Calculated properties

We ran r2SCAN meta-GGA on Ta5Ba2O9 in No. 123 and found that its surface energy of the lowest termination of the easiest face is 0.74 J/m² and its work function of the lowest termination of the easiest face is 2.47 eV.
We ran r2SCAN meta-GGA on a (031) slab of HfNd2BO2N3 in No. 62 and found that its surface energy is 1.09 J/m².
We ran r2SCAN meta-GGA on Mn4N3 in No. 139 and found that its energy of formation is -0.56 eV per atom.
We ran r²SCAN+rVV10 on Cu3Mg3HgSbO8 in R-3m and found that its shear modulus is 52 GPa and its Young's modulus is 138 GPa.
We ran r2SCAN meta-GGA on Ti6TlO4N4 in No. 59 and found that its density is 5.69 g/cm³, its energy above competing phases is 67 meV/atom, its cohesive energy is 6.35 eV/atom and its states at Fermi level is 0.44 per eV per atom.
When a (111) slab of ZnNi10V3 in No. 12 (nonmagnetic calculation) is calculated with r2SCAN meta-GGA, the work function is 4.89 eV.
We ran r²SCANh on KMnS2 in P-1 and found that its energy of formation is -1.21 eV per atom.
When PdSr2BON in No. 129 is calculated with r²SCAN+rVV10, the density is 5.73 g/cm³, the cohesive energy is 5.39 eV/atom and the states at Fermi level is 0.04 per eV per atom.
We ran DFT (PBEsol) on PdTa6Sb in No. 63 and found that its density is 14.46 g/cm³, its energy above competing phases is 117 meV/atom and its states at Fermi level is 0.77 per eV per atom.
We ran HSE06 hybrid DFT on GaZnIO6 in No. 102 and found that its computed least direct gap is 2.58 eV and its computed band gap with spin-orbit coupling is 2.59 eV.
We ran r2SCAN meta-GGA on HoRbO2 in No. 166 and found that its density is 6.98 g/cm³ and its energy above competing phases is -110 meV/atom.
We ran r2SCAN meta-GGA on AuAgO2 in No. 14 and found that its net moment is 0.00 μB per atom.
We ran r2SCAN meta-GGA on a (001) slab of Ti5CN4 in No. 87 and found that its surface energy is 1.58 J/m².
We ran r2SCAN meta-GGA on Pt24Sc8B in No. 221 and found that its net moment is 0.00 μB per atom.
We ran r²SCAN+rVV10 on SnScBa in No. 129 and found that its net moment is 0.00 μB per atom.
When La2C3N6 in No. 167 is calculated with r2SCAN meta-GGA, the energy of formation is -0.88 eV per atom. As measured, La2C3N6 (phase not stated) has a formation enthalpy of -229 kcal/mol, or -0.903 eV/atom (298 K).
We ran the study of a defect (r²SCAN+rVV10, against HSE06's band edges) on hydrogen at an interstitial site in C7N2S2F5 in No. 15 and found that its defect's formation energy in mid-gap, under the growth that favours it is 0.26 eV.
We ran r²SCAN+rVV10 on Sn5In2Ru8Ta3BaCs in No. 25 (remark: the magnetic order is undecided) and found that its largest atomic moment is 0.07 μB, its magnetisation is 0.00 T and its size of the spin polarisation at Fermi level is 5 %.
We ran r2SCAN meta-GGA on TiZn4Ge2SiN8 in No. 4 and found that its energy of formation is -0.66 eV per atom.
We ran r2SCAN meta-GGA on CuPt-ordered In2AsP in No. 160 and found that its shear modulus is 31 GPa and its Young's modulus is 81 GPa.
We ran vdW-DF-cx on SiSe in No. 63 and found that its energy of formation is -0.25 eV per atom.
We ran r2SCAN meta-GGA on V32N3 in P2/m and found that its bulk modulus is 208 GPa.
When NiBi2O6 in No. 149 is calculated with r²SCAN+U, the net moment is 0.00 μB per atom.
We ran r2SCAN meta-GGA on Mo2Nb4C5 in No. 12 and found that its shear modulus is 154 GPa and its Young's modulus is 383 GPa.
When Ta5Nb3C4 in P21/m is calculated with r2SCAN meta-GGA, the energy of formation is -0.66 eV per atom.
We ran r2SCAN meta-GGA on AlHg2NaO4 in No. 13 and found that its volume is 15.8 Å³ per atom.
We ran r2SCAN meta-GGA on Ag3Cl2F2 in No. 2 (remark: the magnetic order is undecided) and found that its largest atomic moment is 0.20 μB, its magnetisation is 0.06 T, its size of the spin polarisation at Fermi level is 19 % and its lead of parallel spins over the best other order is 3 meV per magnetic atom.
We ran r²SCAN+rVV10 on Na3SiTe3 in No. 14 and found that its energy of formation is -0.81 eV per atom.
When the (110) surface of AgMg3Pd(PO4)3 in C2/c (slab: large) is calculated with the study of adsorption in HSE06 (starting from r²SCAN+rVV10's structures), the adsorption energy of CO by HSE06 is -0.80 eV.
We ran r2SCAN meta-GGA on GaCu2Sc3 in No. 227 and found that its net moment is 0.00 μB per atom.
When the (0001) surface of Ni6In4SnBi3 in R3m (slab: large) is calculated with learned potential, on a structure that it relaxed and DFT didn't, the adsorption energy of C by a learned potential, on a structure that it relaxed and DFT didn't is 3.42 eV, the adsorption energy of CH3 by a learned potential, on a structure that it relaxed and DFT didn't is 0.70 eV and the adsorption energy of C less that of CH3 by a learned potential, on a structure that it relaxed and DFT didn't is 2.72 eV.
We ran r²SCAN+U on MnMg2GeO6 in No. 148 and found that its energy of formation is -2.41 eV per atom.